Relaxed structures from a DFT study of these cases:
- a 2-atom In cluster on monolayer MoSe2
- a single In adatom on monolayer MoSe2
- a 3-atom In cluster on monolayer MoSe2
- a 4-atom In cluster on monolayer MoSe2
- a 5-atom In cluster on monolayer MoSe2
- a 6-atom In cluster on monolayer MoSe2

They can include metastable forms and reference structures, such as a clean host or a free molecule. Learned potentials proposed many of the starting structures, and made any amorphous part.

A slab (In3Mo16Se32, net moment 1 μB), relaxed in rev-vdW-DF2:
51
Lattice="13.2148 0 0 6.6074 11.4444 0 0 0 21.7994" pbc="T T F"
Se 1.646 0.958 1.977
Se 4.948 0.961 1.985
Se 8.271 0.962 1.965
Se 11.565 0.955 1.989
Se 3.301 3.813 1.99
Se 6.603 3.814 1.989
Se 9.912 3.816 1.993
Se 13.216 3.808 1.977
Se 4.953 6.673 1.989
Se 8.256 6.674 1.987
Se 11.563 6.669 1.981
Se 14.869 6.667 1.986
Se 6.609 9.537 1.993
Se 9.904 9.54 1.98
Se 13.213 9.535 1.966
Se 16.532 9.542 1.966
Mo 6.627 0.007 3.632
Mo 11.559 8.583 3.639
Mo 14.882 8.596 3.632
Mo 0.005 0.004 3.661
Mo 3.285 0 3.654
Mo 4.95 2.87 3.665
Mo 8.256 2.854 3.659
Mo 11.569 2.863 3.661
Mo 14.863 2.859 3.66
Mo 3.309 5.713 3.665
Mo 6.606 5.721 3.662
Mo 9.907 5.724 3.662
Mo 13.207 5.705 3.654
Mo 8.26 8.579 3.662
Mo 18.163 8.584 3.659
Mo 16.512 11.441 3.653
Se 4.975 0.945 5.32
Se 8.256 0.948 5.333
Se 1.653 0.952 5.345
Se 11.559 0.951 5.334
Se 3.3 3.813 5.344
Se 6.609 3.815 5.335
Se 9.909 3.811 5.333
Se 13.214 3.817 5.346
Se 4.957 6.677 5.336
Se 8.254 6.673 5.339
Se 11.564 6.683 5.338
Se 14.869 6.696 5.321
Se 6.603 9.537 5.333
Se 9.916 9.535 5.34
Se 13.225 9.543 5.3
Se 16.512 9.537 5.333
In 13.317 6.31 7.906
In 10.484 11.247 7.912
In 13.034 9.431 8.148

A slab (In3Mo16Se32, net moment 3 μB), relaxed in PBEsol:
51
Lattice="13.0708 0 0 6.5354 11.3196 0 0 0 21.5617" pbc="T T F"
Se 1.633 0.943 1.95
Se 4.903 0.943 1.946
Se 3.268 3.775 1.946
Se 6.539 3.775 1.949
Se 9.803 3.772 1.944
Se 13.071 3.772 1.949
Se 8.169 6.604 1.944
Se 9.802 9.434 1.949
Se 8.171 0.947 1.953
Se 11.435 0.941 1.956
Se 4.905 6.604 1.953
Se 11.438 6.604 1.97
Se 14.704 6.606 1.952
Se 6.532 9.432 1.956
Se 13.073 9.431 1.952
Se 16.332 9.429 1.964
Mo 0.002 0.001 3.617
Mo 3.268 0.002 3.612
Mo 6.536 0.003 3.609
Mo 9.798 0.002 3.621
Mo 1.636 2.829 3.612
Mo 4.901 2.829 3.609
Mo 8.171 2.835 3.615
Mo 11.438 2.835 3.613
Mo 9.783 5.649 3.609
Mo 13.088 5.648 3.618
Mo 3.271 5.658 3.609
Mo 6.54 5.659 3.615
Mo 4.9 8.484 3.621
Mo 8.174 8.488 3.613
Mo 11.435 8.511 3.618
Mo 14.692 8.482 3.63
Se 1.637 0.945 5.278
Se 4.9 0.948 5.275
Se 8.165 0.949 5.28
Se 11.437 0.945 5.279
Se 3.271 3.77 5.275
Se 6.531 3.771 5.279
Se 9.804 3.777 5.288
Se 13.077 3.765 5.285
Se 4.904 6.597 5.28
Se 8.173 6.603 5.289
Se 11.444 6.607 5.287
Se 14.704 6.597 5.297
Se 6.537 9.433 5.279
Se 9.799 9.442 5.285
Se 13.065 9.435 5.297
Se 16.335 9.431 5.287
In 10.008 5.776 7.809
In 12.974 7.488 7.802
In 11.524 6.637 10.248

A slab (In3Mo16Se32, net moment 3 μB), relaxed in rev-vdW-DF2:
51
Lattice="13.2148 0 0 6.6074 11.4444 0 0 0 21.7994" pbc="T T F"
Se 1.65 0.953 1.983
Se 4.956 0.953 1.978
Se 8.262 0.957 1.981
Se 11.562 0.952 1.986
Se 3.303 3.816 1.978
Se 6.61 3.817 1.98
Se 9.912 3.809 1.975
Se 13.218 3.815 1.982
Se 4.959 6.676 1.982
Se 8.255 6.68 1.975
Se 11.566 6.678 2
Se 14.865 6.677 1.982
Se 6.605 9.537 1.986
Se 9.912 9.54 1.981
Se 13.214 9.535 1.982
Se 16.513 9.534 1.992
Mo 6.608 0.004 3.648
Mo 4.954 2.86 3.65
Mo 3.308 5.721 3.648
Mo 9.891 5.711 3.645
Mo 0 0 3.658
Mo 3.304 0.002 3.656
Mo 9.907 0.002 3.66
Mo 1.654 2.86 3.656
Mo 8.259 2.864 3.654
Mo 11.567 2.865 3.653
Mo 6.61 5.721 3.655
Mo 13.231 5.711 3.661
Mo 4.955 8.578 3.66
Mo 8.264 8.585 3.653
Mo 11.562 8.603 3.661
Mo 14.856 8.577 3.666
Se 1.653 0.954 5.33
Se 4.957 0.958 5.326
Se 8.256 0.958 5.33
Se 11.562 0.955 5.33
Se 3.308 3.814 5.326
Se 6.603 3.812 5.328
Se 9.912 3.816 5.33
Se 13.221 3.808 5.337
Se 4.957 6.671 5.33
Se 8.261 6.676 5.33
Se 11.566 6.678 5.345
Se 14.87 6.67 5.34
Se 6.608 9.535 5.33
Se 9.908 9.546 5.337
Se 13.211 9.543 5.339
Se 16.515 9.535 5.336
In 10.083 5.819 7.966
In 13.153 7.592 7.964
In 11.65 6.705 10.449

A slab (In4Mo16Se32), relaxed in r2SCAN+rVV10:
52
Lattice="13.2152 0 0 6.6076 11.4447 0 0 0 21.8" pbc="T T F"
Se 4.955 0.947 2.002
Se 8.26 0.942 1.997
Se 1.651 0.954 2.01
Se 11.563 0.955 2.012
Se 3.292 3.811 1.992
Se 6.603 3.797 1.975
Se 9.919 3.812 2.006
Se 13.214 3.814 2.011
Se 4.941 6.685 1.996
Se 8.272 6.689 1.975
Se 11.574 6.683 1.996
Se 14.864 6.678 2.009
Se 9.917 9.541 2.001
Se 13.216 9.537 2.01
Se 16.518 9.541 2.009
Se 6.607 9.55 1.993
Mo 8.249 2.846 3.644
Mo 4.938 2.863 3.645
Mo 6.618 5.714 3.608
Mo 9.919 5.739 3.643
Mo 8.249 8.596 3.645
Mo 3.303 -0.001 3.663
Mo 6.61 0 3.664
Mo 9.91 0.001 3.667
Mo 1.653 2.862 3.665
Mo 11.571 2.855 3.671
Mo 3.295 5.704 3.657
Mo 13.212 5.722 3.666
Mo 4.966 8.601 3.657
Mo 11.563 8.581 3.663
Mo 14.868 8.584 3.666
Mo 6.606 11.444 3.667
Se 1.654 0.954 5.324
Se 4.956 0.962 5.316
Se 8.256 0.959 5.322
Se 11.565 0.95 5.329
Se 3.308 3.812 5.328
Se 6.609 3.835 5.293
Se 9.898 3.825 5.297
Se 13.22 3.817 5.328
Se 4.984 6.658 5.289
Se 8.245 6.663 5.294
Se 11.558 6.677 5.321
Se 14.871 6.674 5.321
Se 6.614 9.534 5.327
Se 9.904 9.533 5.317
Se 13.214 9.537 5.325
Se 16.524 9.535 5.322
In 5.932 3.675 8.121
In 8.832 4.395 8.074
In 8.086 7.288 8.126
In 5.149 6.588 8.159

A slab (In4Mo16Se32), relaxed in r2SCAN+rVV10:
52
Lattice="13.2152 0 0 6.6076 11.4447 0 0 0 21.8" pbc="T T F"
Se 4.943 0.948 1.989
Se 8.256 0.935 1.979
Se 1.651 0.953 2.011
Se 11.572 0.953 2.007
Se 3.3 3.818 2.007
Se 6.593 3.824 1.992
Se 9.926 3.826 1.973
Se 13.223 3.82 1.998
Se 4.954 6.68 2.008
Se 8.259 6.689 1.994
Se 11.568 6.68 2.001
Se 14.868 6.676 2.01
Se 6.608 9.539 2.013
Se 9.91 9.538 2.01
Se 13.215 9.53 2.002
Se 16.521 9.527 2
Mo 6.587 0.001 3.646
Mo 8.27 2.857 3.604
Mo 11.568 2.875 3.647
Mo 9.903 5.73 3.643
Mo 16.514 11.432 3.647
Mo 3.306 0.002 3.664
Mo 4.946 2.841 3.653
Mo 14.865 2.861 3.665
Mo 3.305 5.723 3.666
Mo 6.615 5.737 3.656
Mo 13.215 5.72 3.663
Mo 4.955 8.584 3.669
Mo 8.259 8.584 3.668
Mo 11.563 8.584 3.662
Mo 14.869 8.583 3.664
Mo 6.615 11.44 3.671
Se 1.658 0.956 5.327
Se 4.96 0.953 5.328
Se 8.257 0.976 5.291
Se 11.553 0.962 5.303
Se 3.309 3.812 5.319
Se 6.634 3.795 5.289
Se 9.892 3.8 5.297
Se 13.211 3.816 5.32
Se 4.961 6.672 5.322
Se 8.266 6.671 5.324
Se 11.556 6.672 5.315
Se 14.866 6.676 5.325
Se 6.61 9.535 5.329
Se 9.915 9.539 5.324
Se 13.215 9.544 5.316
Se 16.515 9.542 5.322
In 7.714 0.863 8.129
In 10.516 1.9 8.053
In 6.609 3.652 8.149
In 9.454 4.695 8.076

A slab (In4Mo16Se32), relaxed in r2SCAN+rVV10:
52
Lattice="13.2152 0 0 6.6076 11.4447 0 0 0 21.8" pbc="T T F"
Se 1.652 0.958 1.995
Se 4.948 0.962 1.983
Se 8.258 0.963 1.996
Se 11.563 0.957 2.003
Se 3.31 3.815 2.021
Se 6.591 3.813 1.987
Se 9.911 3.826 1.986
Se 13.226 3.825 2.009
Se 4.962 6.676 2.018
Se 8.255 6.679 2
Se 11.573 6.675 1.991
Se 14.866 6.665 2.015
Se 6.607 9.535 1.996
Se 9.913 9.541 1.998
Se 13.219 9.533 1.996
Se 16.515 9.515 1.974
Mo 3.305 0.007 3.65
Mo 6.58 0.005 3.641
Mo 8.242 2.889 3.646
Mo 9.918 5.74 3.648
Mo 11.564 8.579 3.649
Mo 16.515 11.399 3.628
Mo 4.968 2.845 3.673
Mo 1.654 2.853 3.667
Mo 11.562 2.883 3.652
Mo 3.305 5.723 3.673
Mo 6.615 5.705 3.657
Mo 13.205 5.724 3.674
Mo 8.257 8.586 3.656
Mo 14.877 8.582 3.659
Mo 18.162 8.597 3.659
Mo 6.621 11.434 3.653
Se 1.658 0.945 5.322
Se 4.964 0.948 5.332
Se 11.549 0.945 5.263
Se 8.257 0.955 5.289
Se 3.312 3.808 5.325
Se 9.903 3.832 5.303
Se 13.214 3.811 5.333
Se 4.968 6.682 5.315
Se 8.267 6.681 5.317
Se 11.557 6.68 5.33
Se 14.866 6.682 5.329
Se 6.611 9.536 5.319
Se 9.914 9.54 5.309
Se 13.212 9.542 5.304
Se 16.514 9.536 5.337
Se 6.614 3.798 5.357
In 10.482 1.029 7.921
In 7.34 1.834 7.907
In 11.034 4.255 8.007
In 9.542 2.376 10.149

A slab (In4Mo16Se32), relaxed in r2SCAN+rVV10:
52
Lattice="13.2152 0 0 6.6076 11.4447 0 0 0 21.8" pbc="T T F"
Se 4.948 0.943 1.987
Se 8.264 0.945 2.009
Se 1.647 0.951 1.999
Se 11.569 0.952 1.999
Se 3.292 3.822 1.985
Se 6.595 3.82 1.994
Se 9.922 3.818 2
Se 13.213 3.817 1.999
Se 4.949 6.68 1.997
Se 8.261 6.681 1.996
Se 11.574 6.683 1.986
Se 14.874 6.676 2.016
Se 6.609 9.533 2.01
Se 9.909 9.532 2.001
Se 13.217 9.538 2.003
Se 16.526 9.54 2.01
Mo 4.924 2.854 3.638
Mo 8.256 2.868 3.633
Mo 14.866 2.864 3.648
Mo 9.934 5.737 3.648
Mo 9.931 0.001 3.666
Mo 13.213 0.001 3.662
Mo 11.573 2.85 3.661
Mo 3.32 5.712 3.669
Mo 6.589 5.732 3.65
Mo 13.207 5.721 3.656
Mo 4.954 8.577 3.662
Mo 8.265 8.584 3.663
Mo 11.564 8.58 3.656
Mo 14.868 8.594 3.664
Mo 9.909 11.441 3.654
Mo 13.201 11.442 3.659
Se 1.653 0.956 5.312
Se 4.943 0.957 5.311
Se 8.256 0.96 5.296
Se 11.573 0.955 5.328
Se 3.305 3.806 5.322
Se 6.584 3.817 5.287
Se 9.915 3.825 5.307
Se 13.222 3.813 5.319
Se 4.963 6.668 5.337
Se 8.268 6.669 5.323
Se 11.564 6.677 5.319
Se 14.869 6.675 5.315
Se 6.612 9.536 5.319
Se 9.913 9.54 5.318
Se 13.21 9.535 5.319
Se 16.524 9.535 5.323
In 8.192 2.336 7.892
In 5.619 4.348 7.949
In 9.773 5.201 7.947
In 7.796 3.91 10.135

A slab (In4Mo16Se32), relaxed in r2SCAN+rVV10:
52
Lattice="13.2152 0 0 6.6076 11.4447 0 0 0 21.8" pbc="T T F"
Se 4.954 0.941 1.998
Se 8.26 0.945 2
Se 1.652 0.957 2.015
Se 11.565 0.955 2.013
Se 3.296 3.81 2.007
Se 6.612 3.796 1.972
Se 9.927 3.809 1.99
Se 13.218 3.813 2.015
Se 4.941 6.689 1.972
Se 8.275 6.685 1.988
Se 11.568 6.678 2.007
Se 14.855 6.681 1.998
Se 9.916 9.541 2.007
Se 13.213 9.536 2.01
Se 16.511 9.542 2
Se 6.611 9.554 1.99
Mo 4.964 2.848 3.644
Mo 8.277 2.863 3.641
Mo 6.598 5.717 3.6
Mo 16.511 5.737 3.644
Mo 4.966 8.598 3.641
Mo 3.304 0.001 3.669
Mo 6.605 0 3.664
Mo 9.91 -0.001 3.664
Mo 11.562 2.864 3.669
Mo 14.861 2.858 3.675
Mo 9.919 5.704 3.653
Mo 13.216 5.722 3.669
Mo 8.248 8.599 3.652
Mo 11.562 8.583 3.668
Mo 14.866 8.581 3.664
Mo 6.609 11.442 3.669
Se 1.651 0.949 5.332
Se 4.959 0.959 5.323
Se 8.259 0.965 5.316
Se 11.56 0.952 5.326
Se 3.321 3.825 5.302
Se 6.608 3.838 5.29
Se 9.902 3.815 5.327
Se 13.211 3.817 5.332
Se 4.976 6.665 5.29
Se 8.227 6.658 5.288
Se 11.554 6.672 5.323
Se 14.874 6.676 5.323
Se 6.603 9.529 5.327
Se 9.903 9.532 5.323
Se 13.217 9.538 5.327
Se 16.528 9.531 5.316
In 7.375 3.757 8.104
In 4.493 4.503 8.069
In 8.225 6.654 8.141
In 5.292 7.371 8.103

A slab (In4Mo16Se32), relaxed in r2SCAN+rVV10:
52
Lattice="13.2152 0 0 6.6076 11.4447 0 0 0 21.8" pbc="T T F"
Se 1.642 0.957 2.002
Se 4.94 0.966 1.978
Se 8.275 0.964 1.983
Se 11.57 0.956 2.005
Se 3.296 3.82 2
Se 6.609 3.832 1.987
Se 9.918 3.819 2.004
Se 13.214 3.813 2.009
Se 4.957 6.678 2.013
Se 8.259 6.679 2.014
Se 11.563 6.667 2
Se 14.868 6.667 2
Se 6.609 9.535 2.016
Se 9.902 9.531 2.004
Se 13.216 9.516 1.969
Se 16.533 9.531 1.996
Mo 3.295 0.003 3.647
Mo 4.967 2.88 3.644
Mo 8.247 2.879 3.647
Mo 11.568 8.576 3.646
Mo 14.874 8.583 3.642
Mo 13.211 11.434 3.596
Mo 0 -0.001 3.67
Mo 1.652 2.86 3.664
Mo 11.562 2.86 3.666
Mo 3.303 5.721 3.665
Mo 6.608 5.719 3.669
Mo 9.912 5.722 3.667
Mo 13.214 5.721 3.665
Mo 4.957 8.583 3.672
Mo 8.256 8.58 3.675
Mo 16.526 11.436 3.651
Se 4.982 0.943 5.287
Se 8.228 0.94 5.286
Se 1.659 0.955 5.322
Se 11.554 0.951 5.323
Se 3.312 3.808 5.319
Se 6.606 3.806 5.327
Se 9.902 3.809 5.321
Se 13.216 3.815 5.327
Se 4.954 6.672 5.328
Se 8.26 6.671 5.331
Se 11.566 6.682 5.32
Se 14.866 6.685 5.316
Se 6.606 9.539 5.333
Se 9.926 9.545 5.311
Se 16.507 9.541 5.32
Se 13.216 9.565 5.294
In 8.114 1.225 8.129
In 5.112 1.405 8.115
In 14.47 9.671 8.065
In 11.489 9.871 8.057

A slab (In4Mo16Se32), relaxed in r2SCAN+rVV10:
52
Lattice="13.2152 0 0 6.6076 11.4447 0 0 0 21.8" pbc="T T F"
Se 1.651 0.954 2.009
Se 4.947 0.962 1.995
Se 8.265 0.958 2.003
Se 11.57 0.963 2.004
Se 3.3 3.812 2.007
Se 6.603 3.817 1.998
Se 9.92 3.823 1.982
Se 13.209 3.81 2.014
Se 4.956 6.665 1.983
Se 8.255 6.676 2.001
Se 11.564 6.681 2
Se 14.865 6.66 1.991
Se 6.625 9.541 1.976
Se 9.912 9.536 2.005
Se 13.215 9.541 2.01
Se 16.527 9.536 1.988
Mo 8.278 2.886 3.645
Mo 9.915 5.719 3.65
Mo 4.988 8.577 3.627
Mo 14.879 8.555 3.642
Mo 6.59 0.023 3.652
Mo 9.928 0.003 3.651
Mo 4.955 2.855 3.664
Mo 11.541 2.865 3.668
Mo 14.865 2.859 3.667
Mo 6.603 5.723 3.656
Mo 13.212 5.726 3.663
Mo 16.515 5.728 3.654
Mo 8.252 8.588 3.658
Mo 11.553 8.579 3.664
Mo 6.6 11.429 3.65
Mo 9.917 11.443 3.664
Se 1.645 0.943 5.312
Se 4.951 0.956 5.332
Se 8.269 0.959 5.309
Se 3.305 3.82 5.319
Se 6.617 3.817 5.313
Se 9.905 3.817 5.329
Se 13.207 3.815 5.32
Se 4.957 6.693 5.314
Se 8.258 6.674 5.314
Se 11.556 6.671 5.32
Se 14.866 6.673 5.325
Se 6.592 9.53 5.327
Se 9.902 9.536 5.321
Se 13.231 9.543 5.288
Se 16.531 9.527 5.293
Se 11.55 0.947 5.358
In 9.512 1.628 7.904
In 17.615 9.093 7.945
In 14.528 10.243 7.864
In 16.07 10.776 10.109

A slab (In4Mo16Se32), relaxed in r2SCAN+rVV10:
52
Lattice="13.2152 0 0 6.6076 11.4447 0 0 0 21.8" pbc="T T F"
Se 1.652 0.957 1.999
Se 4.949 0.962 1.984
Se 8.253 0.959 1.996
Se 11.565 0.955 2.004
Se 3.306 3.811 2.018
Se 6.595 3.817 1.998
Se 9.911 3.826 1.987
Se 13.223 3.822 2.006
Se 4.956 6.671 2.011
Se 8.254 6.679 1.995
Se 11.573 6.678 1.988
Se 14.867 6.668 2.013
Se 6.607 9.534 1.998
Se 9.91 9.54 1.997
Se 13.217 9.534 1.992
Se 16.519 9.517 1.983
Mo 6.579 0.003 3.642
Mo 8.249 2.885 3.648
Mo 9.92 5.742 3.645
Mo 11.566 8.58 3.647
Mo 16.517 11.408 3.634
Mo 3.308 0.008 3.651
Mo 4.965 2.845 3.672
Mo 1.651 2.854 3.669
Mo 11.563 2.882 3.652
Mo 3.306 5.718 3.671
Mo 6.616 5.717 3.659
Mo 13.206 5.725 3.67
Mo 8.257 8.583 3.657
Mo 14.875 8.586 3.658
Mo 18.168 8.589 3.66
Mo 6.622 11.434 3.656
Se 1.658 0.945 5.32
Se 4.962 0.946 5.33
Se 11.548 0.947 5.275
Se 8.254 0.953 5.298
Se 3.309 3.807 5.328
Se 6.615 3.806 5.346
Se 9.906 3.833 5.3
Se 13.21 3.815 5.336
Se 4.964 6.677 5.317
Se 8.271 6.68 5.322
Se 11.558 6.684 5.323
Se 14.866 6.681 5.324
Se 6.612 9.532 5.318
Se 9.915 9.538 5.307
Se 13.21 9.543 5.308
Se 16.518 9.535 5.324
In 10.486 1.167 7.941
In 7.294 1.821 7.902
In 10.975 4.378 8.011
In 9.479 2.508 10.129

A slab (In4Mo16Se32), relaxed in PBEsol:
52
Lattice="13.0708 0 0 6.5354 11.3196 0 0 0 21.5617" pbc="T T F"
Se 6.538 3.753 1.924
Se 9.819 3.766 1.943
Se 4.886 6.616 1.924
Se 8.187 6.613 1.936
Se 6.537 9.45 1.943
Se 1.633 0.946 1.97
Se 4.901 0.931 1.954
Se 8.17 0.933 1.954
Se 11.438 0.944 1.968
Se 3.258 3.768 1.962
Se 13.073 3.771 1.971
Se 11.445 6.606 1.96
Se 14.694 6.608 1.954
Se 9.81 9.438 1.96
Se 13.069 9.432 1.964
Se 16.33 9.438 1.954
Mo 3.268 0.001 3.63
Mo 6.533 0.001 3.626
Mo 9.801 -0.001 3.626
Mo 4.91 2.818 3.605
Mo 8.184 2.833 3.6
Mo 11.434 2.832 3.631
Mo 14.698 2.826 3.638
Mo 9.811 5.643 3.609
Mo 6.528 5.655 3.554
Mo 13.072 5.66 3.63
Mo 16.333 5.673 3.605
Mo 4.911 8.502 3.6
Mo 8.158 8.505 3.608
Mo 11.436 8.489 3.627
Mo 14.704 8.487 3.625
Mo 6.536 11.316 3.631
Se 8.136 6.584 5.25
Se 1.633 0.937 5.299
Se 11.434 0.941 5.293
Se 4.906 0.95 5.29
Se 8.168 0.957 5.284
Se 3.286 3.784 5.272
Se 6.536 3.804 5.257
Se 9.789 3.777 5.293
Se 13.065 3.775 5.299
Se 4.928 6.589 5.257
Se 11.426 6.6 5.288
Se 14.713 6.603 5.29
Se 6.531 9.418 5.293
Se 9.794 9.425 5.288
Se 13.072 9.434 5.294
Se 16.35 9.425 5.284
In 7.419 3.763 8.013
In 4.544 4.512 7.957
In 5.336 7.375 8.013
In 8.254 6.652 8.068

A slab (In4Mo16Se32), relaxed in rev-vdW-DF2:
52
Lattice="13.2148 0 0 6.6074 11.4444 0 0 0 21.7994" pbc="T T F"
Se 4.955 0.941 1.982
Se 8.26 0.945 1.985
Se 1.651 0.956 1.999
Se 11.564 0.955 1.999
Se 3.295 3.81 1.991
Se 6.612 3.799 1.956
Se 9.927 3.808 1.973
Se 13.216 3.813 1.999
Se 4.944 6.688 1.956
Se 8.274 6.685 1.972
Se 11.57 6.679 1.99
Se 14.855 6.682 1.982
Se 9.917 9.541 1.99
Se 13.213 9.536 1.994
Se 16.511 9.542 1.985
Se 6.609 9.554 1.973
Mo 4.966 2.848 3.643
Mo 8.275 2.864 3.641
Mo 6.598 5.717 3.603
Mo 9.92 5.704 3.65
Mo 16.512 5.738 3.643
Mo 4.966 8.595 3.641
Mo 8.248 8.6 3.65
Mo 3.304 0.002 3.669
Mo 6.604 0 3.664
Mo 9.909 -0.001 3.665
Mo 11.56 2.863 3.67
Mo 14.859 2.857 3.675
Mo 13.217 5.722 3.669
Mo 11.562 8.583 3.667
Mo 14.866 8.581 3.665
Mo 6.608 11.441 3.67
Se 1.651 0.949 5.348
Se 4.959 0.96 5.338
Se 8.258 0.966 5.332
Se 11.56 0.952 5.343
Se 3.321 3.825 5.315
Se 6.606 3.839 5.308
Se 9.899 3.818 5.342
Se 13.21 3.817 5.348
Se 4.976 6.663 5.308
Se 8.23 6.659 5.302
Se 11.554 6.672 5.337
Se 14.874 6.676 5.339
Se 6.604 9.525 5.342
Se 9.903 9.531 5.337
Se 13.216 9.538 5.344
Se 16.529 9.53 5.332
In 7.463 3.746 8.142
In 4.516 4.51 8.11
In 5.317 7.446 8.144
In 8.305 6.707 8.191

A slab (In4Mo16Se32), relaxed in PBEsol:
52
Lattice="13.0708 0 0 6.5354 11.3196 0 0 0 21.5617" pbc="T T F"
Se 4.895 0.949 1.948
Se 9.811 3.779 1.935
Se 4.904 6.592 1.937
Se 14.702 6.588 1.943
Se 6.551 9.435 1.928
Se 16.346 9.433 1.943
Se 1.635 0.945 1.961
Se 8.174 0.949 1.959
Se 11.443 0.954 1.955
Se 3.268 3.772 1.961
Se 6.532 3.776 1.954
Se 13.064 3.767 1.967
Se 8.168 6.604 1.957
Se 11.436 6.606 1.954
Se 9.802 9.431 1.957
Se 13.066 9.437 1.963
Mo 6.52 0.02 3.615
Mo 9.821 0.004 3.612
Mo 1.634 2.83 3.624
Mo 4.903 2.822 3.623
Mo 11.412 2.832 3.628
Mo 8.19 2.855 3.608
Mo 6.53 5.663 3.617
Mo 9.807 5.652 3.612
Mo 13.067 5.663 3.622
Mo 16.337 5.668 3.613
Mo 4.932 8.483 3.588
Mo 8.161 8.496 3.619
Mo 11.425 8.483 3.624
Mo 14.713 8.466 3.601
Mo 6.527 11.305 3.607
Mo 9.81 11.317 3.621
Se 1.627 0.935 5.274
Se 4.896 0.945 5.296
Se 8.178 0.946 5.277
Se 11.426 0.933 5.327
Se 3.272 3.78 5.282
Se 6.544 3.776 5.279
Se 9.797 3.767 5.305
Se 13.064 3.772 5.283
Se 4.901 6.624 5.287
Se 8.17 6.603 5.279
Se 11.429 6.596 5.287
Se 14.704 6.601 5.29
Se 6.516 9.429 5.295
Se 9.793 9.432 5.286
Se 13.084 9.438 5.257
Se 16.347 9.425 5.254
In 9.471 1.635 7.817
In 14.448 10.146 7.78
In 17.519 8.984 7.855
In 15.985 10.691 10.024

A slab (In4Mo16Se32), relaxed in rev-vdW-DF2:
52
Lattice="13.2148 0 0 6.6074 11.4444 0 0 0 21.7994" pbc="T T F"
Se 1.652 0.954 1.994
Se 4.946 0.96 1.979
Se 8.265 0.961 1.989
Se 11.569 0.961 1.986
Se 3.3 3.811 1.99
Se 6.606 3.814 1.985
Se 9.915 3.822 1.966
Se 13.211 3.811 1.997
Se 4.957 6.667 1.97
Se 8.257 6.677 1.986
Se 11.563 6.679 1.983
Se 14.864 6.663 1.974
Se 6.621 9.54 1.964
Se 9.91 9.538 1.988
Se 13.215 9.54 1.991
Se 16.527 9.535 1.975
Mo 4.984 8.577 3.633
Mo 14.878 8.559 3.642
Mo 6.59 0.021 3.651
Mo 9.929 0.001 3.652
Mo 1.651 2.86 3.666
Mo 4.955 2.855 3.663
Mo 8.279 2.885 3.651
Mo 11.539 2.865 3.663
Mo 6.603 5.723 3.656
Mo 9.916 5.718 3.651
Mo 13.212 5.727 3.662
Mo 16.515 5.727 3.652
Mo 8.253 8.589 3.659
Mo 11.552 8.578 3.66
Mo 6.599 11.431 3.651
Mo 9.917 11.442 3.665
Se 1.644 0.946 5.328
Se 4.953 0.956 5.346
Se 8.268 0.953 5.327
Se 3.306 3.821 5.334
Se 6.614 3.818 5.33
Se 9.909 3.816 5.345
Se 13.205 3.813 5.332
Se 4.956 6.687 5.331
Se 8.258 6.674 5.329
Se 11.556 6.673 5.335
Se 14.867 6.673 5.339
Se 6.595 9.532 5.342
Se 9.904 9.534 5.336
Se 13.226 9.541 5.3
Se 16.527 9.531 5.312
Se 11.551 0.948 5.369
In 14.525 10.232 7.949
In 9.501 1.702 7.981
In 17.693 9.03 8.011
In 16.098 10.793 10.221

A slab (In5Mo16Se32, net moment 1 μB), relaxed in r2SCAN+rVV10:
53
Lattice="13.2152 0 0 6.6076 11.4447 0 0 0 21.8" pbc="T T F"
Se 8.259 6.686 1.939
Se 4.957 0.946 2.001
Se 8.26 0.944 1.999
Se 1.655 0.958 2.004
Se 11.563 0.954 2.004
Se 3.295 3.814 1.994
Se 6.609 3.807 1.99
Se 9.921 3.815 2.005
Se 13.224 3.814 2.002
Se 4.944 6.684 1.999
Se 11.57 6.678 2.013
Se 14.865 6.675 2.014
Se 6.604 9.549 1.991
Se 9.916 9.538 2.007
Se 13.218 9.535 2.01
Se 16.515 9.54 2.009
Mo 4.939 2.859 3.644
Mo 6.63 5.739 3.619
Mo 9.871 5.751 3.637
Mo 8.245 8.564 3.636
Mo 0.002 0.006 3.659
Mo 3.3 0.007 3.659
Mo 9.91 0.003 3.666
Mo 8.259 2.844 3.651
Mo 1.654 2.863 3.665
Mo 11.589 2.856 3.658
Mo 3.301 5.707 3.661
Mo 13.222 5.702 3.668
Mo 11.569 8.588 3.668
Mo 14.866 8.583 3.671
Mo 18.176 8.597 3.657
Mo 13.218 11.443 3.666
Se 1.651 0.956 5.322
Se 4.955 0.962 5.318
Se 8.26 0.956 5.325
Se 11.568 0.953 5.324
Se 3.311 3.809 5.325
Se 6.613 3.83 5.29
Se 9.904 3.825 5.299
Se 13.223 3.806 5.332
Se 4.978 6.667 5.297
Se 8.242 6.677 5.303
Se 11.546 6.667 5.325
Se 14.871 6.669 5.324
Se 6.613 9.538 5.319
Se 9.892 9.53 5.315
Se 13.215 9.538 5.332
Se 16.526 9.538 5.323
In 10.868 8.113 7.943
In 5.962 3.793 8.14
In 8.845 4.369 8.068
In 7.962 7.173 8.149
In 5.036 6.665 8.243
